Computed values

compound	space group	system	theory	result
tetragonal AcZn2PN4	I-42m	-	r2SCAN	cell parameter a 5.306 angstrom; unit-cell edge length c 7.091 angstrom
orthorhombic CuTa2O6	Imm2	substitutional Nb impurity at the Ta site (Nb_Ta), substituted fraction x = 1/8	PBEsol	total magnetic moment per cell 4 μB; maximum atom-resolved spin moment 0.578 μB
monoclinic Ge2Si	P2/m	-	LDA	calculated energy band gap 0.40 eV
monoclinic V5Mo2	C2/m	-	r2SCAN	shortest nearest-neighbor distance 2.554 angstrom
triclinic Bi2I5Br	P1	-	PBEsol+D3	hole eff. mass (directional harmonic avg.) 1.044 mₑ
monoclinic SrGe2IBr5	Cm	-	LDA	hole eff. mass (directional harmonic avg.) 1.971 mₑ
monoclinic Ba4SbI5(100)	C2/m	thickness t = 10.1 Å	LDA	CBM depth below vacuum 2.92 eV
hexagonal Co3PdNi2(11-20)	P-6m2	thickness t = 6.3 Å	vdW-DF2	D(E) averaged from about 0.2 eV below to about 0.2 eV above E_F 1.315 states/eV per atom; spin polarisation near the Fermi level -74.86 %; maximum atom-resolved spin moment 1.919 μB